We ran PBE+D3(BJ) on a phosphorus-for-selenium substitution (P_Se) (next to 3 Hf) in HfZrS2Se2 in No. 156 (1 out of 8) and found that its theoretical gap between the highest occupied and lowest unoccupied levels is 0.000 eV.
When a neutral platinum vacancy (V_Pt) in PtPdTe4 in No. 14 (calculated in a cell of 24 atoms) is calculated with optB88-vdW, the theoretical gap between the highest occupied and lowest unoccupied levels is 0.000 eV.
When a phosphorus-for-selenium substitution (P_Se) in SnWS3Se in No. 156 (1 out of 4) is calculated with r2SCAN+rVV10, the theoretical gap between the highest occupied and lowest unoccupied levels is 0.000 eV.
We ran rVV10 on Te substituting for Br in PdBr2 in C2/c (12.5% Te) and found that its theoretical gap between the highest occupied and lowest unoccupied levels is 0.000 eV.
We ran PBE+D3 on BiSb3Se2Te4 in Cm and found that its theoretical gap between the highest occupied and lowest unoccupied levels is 0.158 eV.
When a neutral phosphorus vacancy (V_P) (site 2 of 3) in GaAlPAs in No. 25 (calculated in a cell of 24 atoms) is calculated with vdW-DF-cx, the theoretical gap between the highest occupied and lowest unoccupied levels is 0.000 eV.
When Y substituting for Sr (site 1 of 2) in Ba2Sr2MoRuO8 in C2 (1 in 6) is calculated with optB88-vdW, the theoretical gap between the highest occupied and lowest unoccupied levels is 0.000 eV.
When a neutral barium vacancy (V_Ba) in BaGaGeH in No. 8 (+4.5% biaxial strain in the (11-20) plane, 32-atom supercell) is calculated with optB86b-vdW, the theoretical gap between the highest occupied and lowest unoccupied levels is 0.000 eV.
We ran mBJ on a zinc-for-ruthenium substitution (Zn_Ru) (site 2 of 2) in PtPdRu2Si4 in No. 6 (doped with 25% zinc) and found that its theoretical gap between the highest occupied and lowest unoccupied levels is 0.000 eV.
When a silicon-for-aluminum substitution (Si_Al) (next to 3 As and 1 Sb) in Al3PAsSb in No. 156 (doped with 16.7% silicon) is calculated with DFT (LDA), the theoretical gap between the highest occupied and lowest unoccupied levels is 0.000 eV.
We ran PBE0 on a neutral selenium vacancy (V_Se) (site 2 of 2) in Mo2SSe2Te in No. 156 (calculated in a cell of 24 atoms) and found that its theoretical gap between the highest occupied and lowest unoccupied levels is 0.000 eV.
We ran DFT (LDA) on As substituting for Se in ZrSn2S5Se in P3m1 (1 in 4) (remark: doubtful: the moment doesn't fit the electron count, so bands are partly filled on this k-mesh) and found that its theoretical gap between the highest occupied and lowest unoccupied levels is 0.000 eV.
We ran DFT (LDA) on neutral antisite arsenic on the aluminum sublattice (As_Al) (site 2 of 2) in Ga2AlAs3 in No. 1 (calculated in a cell of 24 atoms) and found that its theoretical gap between the highest occupied and lowest unoccupied levels is 0.000 eV.
We ran r2SCAN+D3(BJ)-ATM on a neutral Mo vacancy in MoSSe in Pnma (24-atom cell) and found that its theoretical gap between the highest occupied and lowest unoccupied levels is 0.057 eV.
We ran DFT-PBE on an antimony-for-germanium substitution (Sb_Ge) (site 2 of 3) in SnGe3 in No. 164 (1 out of 24) and found that its theoretical gap between the highest occupied and lowest unoccupied levels is 0.000 eV.
When In substituting for Si (next to 4 Si) in SnSi7 in P-43m (1 in 28) is calculated with WC, the theoretical gap between the highest occupied and lowest unoccupied levels is 0.000 eV.